Computed values

| Compound | Symmetry | System | Method | Remark | Result |
|---|---|---|---|---|---|
| GaInO4Zn | No. 10 | Si at the Ga position complexed with a Zn-on-Ga antisite defect, with its cations ordered, in its lowest form at each charge | HSEsol | not checked against measurements | lowest principal value of the elastic dipole (positive if it expands the crystal) (charge 0) -3.3 eV; middle principal value of the elastic dipole (positive if it expands the crystal) (charge 0) -2.5 eV; highest principal value of the elastic dipole (positive if it expands the crystal) (charge 0) 2.6 eV |
| the product complex of the gas-phase silylation Ni(CH2CHCH2)Cp + SiH4 → Ni(SiH3)Cp + CH3CHCH2 | - | singlet | ωB97X-D3(BJ) | - | Ni-C distance (bond that the reaction breaks) 1.97 Å; Ni-C Mayer bond order (bond that the reaction breaks) 1.33; H-Si distance (bond that the reaction breaks) 4.23 Å; H-Si Mayer bond order (bond that the reaction breaks) 0.00; Ni-Si distance (bond that the reaction forms) 2.20 Å; Ni-Si Mayer bond order (bond that the reaction forms) 0.85 |
| amorphous Si3N4 with 4.3 NH2 and 4.3 NH per nm² | - | reaction [C5H7O2]* + MoOF4 → F* + [C5H7O2]MoOF3 at a full inhibitor layer of acetylacetone (enol) (bound by Hacac + NH2* → C5H7O2* + NH3; 3.4 per nm²), less one molecule per cell,, 1.16 nm² cell, gas at 10 Pa | transition-state theory on r²SCAN+rVV10 | not checked against measurements; an unconfirmed saddle; its edge-sharing tetrahedra may be unusually reactive; one patch of a glass that a learned potential made; the slab has a lower form; with estimated vibrations | log10 of the net rate per site in s⁻¹, ignoring competing reactions (250 °C) -11.0; log10 of the net rate per site in s⁻¹, ignoring competing reactions (400 °C) -8.6; log10 of the net rate per site in s⁻¹, ignoring competing reactions (550 °C) -7.1 |
| free-standing (011) slab of polar orthorhombic (Pca21) HfO2 with 8 cation layers | - | polar axis c, with 2 × (O replaced by 2 F) on each face per 37 Å² cell | r²SCAN+rVV10 | not checked against measurements | spacing between cation layers 7 and 8 (counted from the polarization's positive face) 1.766 Å |
| 4H-CSi | - | Mg at the Si position complexed with a C vacancy, 4H polytype, charge -1, spin 1/2, on the hexagonal site of C and the quasi-cubic site of Si, about Cs symmetry, nucleus: Mg with 3 C at 2.09 to 2.12 Å, part of the defect, 3.0 Å from the atom with the most spin | HSE06 hybrid DFT | the isotropic part lacks core polarization | principal ²⁵Mg hyperfine value (smallest in size) 0.99 MHz; principal ²⁵Mg hyperfine value (middle in size) 1.82 MHz; principal ²⁵Mg hyperfine value (largest in size) 1.94 MHz |
| tin at the Σ7 (21-30)[0001] symmetric tilt grain boundary in hcp ruthenium | - | substituting on the most open Ru site, one solute atom per 0.61 nm² | r2SCAN meta-GGA | this method missed its lab check | segregation energy from a substitutional site in bulk Ru (negative if bound) -1.57 eV |
| Cs–Ir pair (neutral atoms, isolated) | - | lowest electronic state found, spin-unrestricted | scalar-relativistic LDA | unlike r2SCAN's | net number of unpaired spins (2.2 Å apart) 0.00 |
| w-AlN | - | Li in an interstitial position, charge +1, no free-carrier scattering, 1e20 defects/cm³, averaged over directions | r²SCAN + T-matrix and Boltzmann transport | this method missed its lab check on dopants that give free carriers; the defect's scattering is probably a little low | lattice thermal conductivity at 200 K 439 W/(m K); lattice thermal conductivity at 400 K 170 W/(m K); lattice thermal conductivity at 600 K 109 W/(m K) |
| OH-terminated a-SiO2, 4.1 OH/nm² | - | etch step (*O)3Si(OH) + HF(g) → (*O)3SiF + H2O(g) (HF replacing OH, with a neighbouring group of the surface as the proton's relay), at a site where one Si atom starts bonded to O at 1.59, O at 1.61, O at 1.64, O at 1.65 Å, 1.45 nm² cell | r²SCAN+rVV10 | this method missed its lab check on barriers; one patch of a glass that a learned potential made; one site of one small amorphous model; the surface is metastable, as it has a lower form | activation barrier (from the adsorbed state) 0.69 eV; transition-state energy (relative to the separated reactants) -0.09 eV; reverse barrier (from an intermediate) 0.44 eV |
| bare Cu(111) | - | tricarbonyl(trimethylenemethane)ruthenium adsorbed on a full inhibitor layer of 1-octanethiol (bound by OctSH → C8H17S* + ½ H2; 6.1 per nm²), 1.48 nm² cell | r²SCAN+rVV10 | - | shortest distance from the molecule's O to an inhibitor's H 2.66 Å; height of the precursor's Ru above the undisturbed layer's top heavy atom 4.0 Å; net Bader charge of the adsorbed molecule -0.01 e |
| B-O5Ta2 | No. 15 | Mo at the Ta position | DD-RSH-CAM | a charge may not be stable | lowest stable charge -3 e |
| the gas-phase dissociative ionization e⁻ + 1-C6H12 → CH3CH2CHCH2CHCH2⁺ + H + 2 e⁻ | - | parent molecule: 1-hexene | ωB97M-V//ωB97X-D3(BJ) | - | thermochemical threshold energy at 0 K 10.82 eV |
| aqueous-phase process Si(OH)2(NH2)(NHSiH3) + H3PO4 → SiH3(NH2) + Si(OH)2(NH2)(OP(O)(OH)2) | - | undissociated molecules at 1 mol/L in pure water, no explicit solvent | LC-ωPBE-D3(BJ)/SMD//B3LYP-D4 | checked against only a few measurements | Gibbs energy of reaction at 25 °C -45.0 kJ/mol |
| reaction Rh(CH3C(O)CHC(CH2)O)(acac)* → Rh(acac)* + CH3C(O)CHC(CH2)O* on Rh(111) precovered with 2.5 I per nm² | - | 1.57 nm² cell, acac: acetylacetonate | rev-vdW-DF2 | this method puts whole depositions too far uphill | reaction energy (each species adsorbed separately) 0.49 eV |
| α-Al2O3 | - | Si at the Al position complexed with an O vacancy, charge -2, spin 1/2, about C1 symmetry, nucleus: O with 4 Al at 1.85 to 1.97 Å, 2.96 Å from the atom with the most spin | HSE06 hybrid DFT | - | principal ¹⁷O hyperfine value (smallest in size) -30.2 MHz; principal ¹⁷O hyperfine value (middle in size) -30.3 MHz; principal ¹⁷O hyperfine value (largest in size) -39.7 MHz; core-polarization part of the isotropic ¹⁷O hyperfine coupling 1.88 MHz |
| Mg/Si co-doped zinc-blende AlN (8.33% Mg and 8.33% Si, as fractions of cation sites) | - | stress-free, one quasi-random Al40Mg4Si4N48 cell | HSE06 on r²SCAN+rVV10 geometries | this method missed its lab check | computed band gap (counting any defect levels) 3.63 eV |